Computed values

We ran r²SCAN on tetragonal Mg3CuAu4 (P4/mmm) and found that its net magnetic moment μ is 0.00 μ_B/atom.
When tetragonal Nb2OF5 (I4/mmm) is calculated with r²SCAN (remark: the magnetic order is undecided), the net magnetic moment μ is 0.00 μ_B/atom.
When orthorhombic Y2SnSe (Cmcm) is calculated with r²SCAN, the net magnetic moment μ is 0.00 μ_B/atom.
We ran r²SCAN on pirquitasite (Ag2ZnSnS4) (I-4) and found that its net magnetic moment μ is 0.00 μ_B/atom.
When orthorhombic Ge2SiS6 (Ibam) is calculated with r2SCAN+rVV10, the net magnetic moment μ is 0.00 μ_B/atom.
We ran HSE on orthorhombic ordered Mg0.5Zn0.5S (Pna2_1) and found that its net magnetic moment μ is 0.00 μ_B/atom.
We ran r²SCAN on rhombohedral Fe8RuSe15 (R3) and found that its net magnetic moment μ is 0.00 μ_B/atom.
When monoclinic Dy3SbO3 (C2/m) is calculated with r2SCAN+rVV10 (remark: 4f moments left out), the net magnetic moment μ is 0.00 μ_B/atom.
We ran r2SCANh on Cd8Ga8P8OS7 (P1) and found that its net magnetic moment μ is 0.00 μ_B/atom.
We ran r2SCAN+rVV10 on tetragonal Mg2CdZn2S5 (I-4m2) and found that its net magnetic moment μ is 0.00 μ_B/atom.
We ran r²SCAN on rhombohedral Er3Ni7Be2 (R-3m) (remark: 4f moments left out) and found that its net magnetic moment μ is 0.00 μ_B/atom.
We ran optB86b-vdW on rhombohedral Ba4Cu (R-3m) and found that its net magnetic moment μ is 0.00 μ_B/atom.
We ran r²SCAN on cubic La2Rh6B (Fm-3m) and found that its net magnetic moment μ is 0.00 μ_B/atom.
When orthorhombic LaHf4N6 (Cmcm) is calculated with r²SCAN, the net magnetic moment μ is 0.00 μ_B/atom.
When tetragonal CuInGeSe4 (I-4) is calculated with r2SCAN+rVV10, the net magnetic moment μ is 0.00 μ_B/atom.
When tetragonal BaZnSb2 (P4/nmm) is calculated with r2SCAN+rVV10, the net magnetic moment μ is 0.00 μ_B/atom.